Computed values

The Bi(Ru) defect in cubic ruthenium ditelluride (1 out of 8) was studied in DFT-PBE (remark: doubtful: it includes the strain energy of another functional's geometry), where its substitution energy equals 1.92 eV.

The Ni(Cu) defect in Al₅CuW₂ (space group #65) (1-in-4 doping, with +1.6% equibiaxial strain parallel to (110)) was studied in DFT-PBE, where its substitution energy equals 0.01 eV.

The Cl(Se) defect (site 6 of 7) in Se₇Ta₂TeW₂ (space group #1) (1 out of 14) was studied in r²SCAN+D3(BJ), where its substitution energy equals -0.57 eV.

Within RPBE, the Ge(Si) defect in orthorhombic nickel monosilicide (space group #62) (1 out of 16) (remark: doubtful: it includes the strain energy of another functional's geometry) is found to have a substitution energy of 0.59 eV.

The Pb(Sn) defect in GeSn (space group #156) (1 out of 18) was studied in DFT-r2SCAN, where its substitution energy equals 0.43 eV.

The B(C) defect in CHf₂N₂Ti (space group #156) (1 out of 4) was studied in MACE-MPA-0 (machine-learned potential), where its substitution energy equals 1.05 eV.

Within DFT-PBEsol, the Ga(Si) defect (site 1 of 5) in GeSi₁₄Sn (space group #111) (1 out of 28) (remark: doubtful: it includes the strain energy of another functional's geometry) is found to have a substitution energy of 0.48 eV.

The Ge(P) defect in ZnSnP₂ (zinc tin phosphide) (space group #115) (1 out of 16) was studied in DFT-PBE, where its substitution energy equals 1.19 eV.

Within rev-vdW-DF2, the Br(Te) defect (next to 3 W) in Te₄TiW (space group #187) (1 out of 16) is found to have a substitution energy of 0.05 eV.

Within DFT (LDA), the Se(S) defect (next to 3 Mo) in MoS₄Sn (space group #187) (1 out of 16) (remark: doubtful: it includes the strain energy of another functional's geometry) is found to have a substitution energy of 0.31 eV.

The Lu(Hf) defect in 1T-hafnium diselenide (1 out of 9) was studied in PBE+D3(BJ), where its substitution energy equals -0.11 eV.

The Ge(Si) defect in CaPd₂Si₂ (space group #139) (1 out of 10) was studied in DFT-PBE (remark: doubtful: it includes the strain energy of another functional's geometry), where its substitution energy equals 0.27 eV.

The Cd(In) defect in bcc indium (1 out of 32) was studied in DFT-r2SCAN (remark: doubtful), where its substitution energy equals 0.01 eV.

Within PET-OMat-S+D3(BJ) (machine-learned potential), the Ta(W) defect (site 4 of 4) in S₇TeW₄ (space group #156) (1 out of 12) is found to have a substitution energy of -0.83 eV.

Within SevenNet-l3i5 (machine-learned potential), Hf substituting for Cu in Cu (space group Fm-3m) (1 in 27) is found to have a substitution energy of 0.28 eV.

The Pb(Al) defect in H-phase AlNTi₂ (1 out of 8) was studied in DFT-r2SCAN (remark: doubtful: it includes the strain energy of another functional's geometry), where its substitution energy equals 1.10 eV.

S substituting for N (site 1 of 2) in beta-Si3N4 (space group P63/m) (1 in 16) was studied in DFT (LDA) (remark: doubtful: it includes the strain energy of another functional's geometry), where its substitution energy equals 6.00 eV.

The In(Cd) defect in wurtzite cadmium(II) sulfide (space group #186) (1 out of 18) was studied in PBEsol+D3(BJ) (remark: doubtful: it includes the strain energy of another functional's geometry), where its substitution energy equals 0.83 eV.

Within DFT-PBE, the Cd(Ga) defect (next to 4 Ga and 8 Ta) in Ga₃Ta₂ (space group #83) (1 out of 18) is found to have a substitution energy of 0.57 eV.

Within DFT-r2SCAN, the W(Hf) defect in CHfN₂Ti₂ (space group #156) (1 out of 4) (remark: doubtful: it includes the strain energy of another functional's geometry) is found to have a substitution energy of 2.87 eV.

The Sb(Sn) defect in CdSeSnTe (space group #160) (1 out of 7) was studied in rVV10 (remark: doubtful), where its substitution energy equals 0.57 eV.

The Zn(Ga) defect in GaIn₃SSe₃ (space group #156) (1 out of 4) was studied in PBE+D3(BJ), where its substitution energy equals 0.54 eV.

The Hg(B) defect in AlAs₃BGa (space group #20) (1 out of 4) was studied in revPBE (remark: doubtful: it includes the strain energy of another functional's geometry), where its substitution energy equals 0.18 eV.

The Sn(Ga) defect in LiGaTe₂ (lithium gallium telluride) (space group #160) (1 out of 7) was studied in DFT-PBE (remark: doubtful: it includes the strain energy of another functional's geometry), where its substitution energy equals 0.77 eV.

Within PET-OMAD-S (machine-learned potential), the Ta(Zr) defect (site 1 of 3) in HfS₈Zr₃ (space group #6) (1 out of 6) is found to have a substitution energy of 1.89 eV.

The Cd(Cu) defect in CuMgP (space group #62) (1 out of 8) was studied in revPBE (remark: doubtful: it includes the strain energy of another functional's geometry), where its substitution energy equals 1.76 eV.

The Li(Mg) defect in As₄Mg₃Ni₃ (space group #160) (1 out of 9) was studied in PET-OMAD-S (machine-learned potential), where its substitution energy equals -0.19 eV.

Within DFT (LDA), Sb substituting for Ge (site 2 of 2) in Ge5SiN8 (space group I-4) (1 in 10) (remark: doubtful: it includes the strain energy of another functional's geometry) is found to have a substitution energy of 3.61 eV.

Within PBE+D3(BJ), the Re(Mo) defect in MoS₄Ta (space group #187) (1-in-4 doping, with -1.2% equibiaxial strain parallel to (0001)) is found to have a substitution energy of 1.26 eV.

Within LAK, the Ag(Mo) defect in Mo₂TaW (space group #225) (1 out of 16) (remark: doubtful: it includes the strain energy of another functional's geometry) is found to have a substitution energy of 2.60 eV.

The Sb(Mg) defect in GaInMgO₄ (space group #160) (1 out of 4) was studied in optB88-vdW (remark: doubtful: it includes the strain energy of another functional's geometry), where its substitution energy equals 6.01 eV.

The S(Se) defect (site 3 of 4) in Ga₃InSe₄ (space group #156) (1 out of 16) was studied in PET-OMat-S (machine-learned potential) (remark: doubtful: it includes the strain energy of another functional's geometry), where its substitution energy equals -0.03 eV.